DFT-r2SCAN predicts that a N-for-O substitution in anatase (titanium dioxide) (spin-polarized, total moment 0 μB at charge state +5 and 1 μB at charge state +4) (remark: it has rearranged away from the named sites; one charge is never the lowest (negative U); such energies were too low in their lab check) has a vertical electron photoionization energy of the defect in charge state +4 of 2.40 eV.
DFT-r2SCAN predicts that a Ca-for-Ga substitution next to H at an interstitial site in monoclinic gallium(III) oxide (Ga sublattice position coordinated by 6 O atoms, mean separation 2.00 Å, total spin magnetization 1 μB (charge state +1), 0 μB (charge state 0)) (remark: one charge would lose its carrier to a band; the host also self-traps holes; such energies were too low in their lab check) has an optical ionization energy (vertical) for hole detrapping from charge +1 of 0.32 eV.
HISS predicts that an As-for-Si substitution next to a Cl-for-C substitution in 4H-silicon carbide (on the hexagonal C and hexagonal Si sites, net moment 0 μB at charge 0 and 1 μB at charge -1) (remark: depends on the cell's size; such values missed their lab check) has a vertical electron photoionization energy of the defect in charge state -1 of 0.97 eV and a vertical emission energy for radiative capture of a hole by the defect in charge state -1 of 2.71 eV.
HISS predicts that an As-for-Al substitution in aluminum nitride (AlN) (spin-polarized, total moment 0 μB at charge state 0 and 1 μB at charge state -1) (remark: one charge is never the lowest (negative U); such values missed their lab check) has a vertical electron photoionization energy of the defect in charge state -1 of 3.23 eV and a vertical emission energy for radiative capture of a hole by the defect in charge state -1 of 3.39 eV.
DFT-HSE06 predicts that F on O's site next to interstitial H in HfZrO4 (space group Pc) (on the O site with 1 Hf + 2 Zr neighbours at a mean 2.11 Å, net spin 1 μB at charge +1 and 0 μB at charge 0, in a metastable form at charge 0) (remark: one charge is never the lowest (negative U); such energies were too low in their lab check) has a vertical electron photoionization energy of the defect in charge state 0 of 1.73 eV.
DFT-HSE06 gives a N-for-O substitution in cubic yttria (space group #206) (spin-polarized, total moment 2 μB at charge state +3 and 1 μB at charge state +2) (remark: it has rearranged away from the named sites; one charge is never the lowest (negative U); the host also self-traps holes; such energies were too low in their lab check) an optical ionization energy (vertical) for hole detrapping from charge +3 of 2.52 eV.
DFT-r2SCAN gives a substitutional Sb impurity next to C at an interstitial site in silicon (Si) (spin-polarized, total moment 1 μB at charge state 0 and 0 μB at charge state -1) (remark: one charge would lose its carrier to a band; such energies were too low in their lab check) a vertical electron photoionization energy of the defect in charge state -1 of 0.13 eV and a vertical emission energy for radiative capture of a hole by the defect in charge state -1 of 0.64 eV.
DFT-r2SCAN predicts that Zn on In's site next to a vacancy of In in bixbyite In2O3 (space group Ia-3) (on the In site with 6 O neighbours at a mean 2.18 Å and the In site with 6 O neighbours at a mean 2.19 Å, net spin 4 μB at charge +2 and 3 μB at charge +1) (remark: the same atoms are lower as another defect; the spin is unsure; one charge would lose its carrier to a band; the host also self-traps holes; such energies were too low in their lab check) has an optical ionization energy (vertical) for hole detrapping from charge +2 of 0.19 eV.
DFT-HSE06 predicts that a C-for-Al substitution next to a vacancy on the O sublattice in α-aluminum oxide (spin-polarized, total moment 1 μB at charge state 0 and 2 μB at charge state -1) (remark: it has rearranged away from the named sites; one charge is never the lowest (negative U); the same atoms are lower as another defect; such energies were too low in their lab check) has a vertical electron photoionization energy of the defect in charge state -1 of 5.68 eV and a vertical emission energy for radiative capture of a hole by the defect in charge state -1 of 2.43 eV.
HISS gives a W-for-Hf substitution in polar orthorhombic hafnia (space group #29) (spin-polarized, total moment 3 μB at charge state -1 and 2 μB at charge state -2) (remark: one charge is never the lowest (negative U); such values missed their lab check) a vertical electron photoionization energy of the defect in charge state -2 of 2.30 eV and a vertical emission energy for radiative capture of a hole by the defect in charge state -2 of 4.67 eV.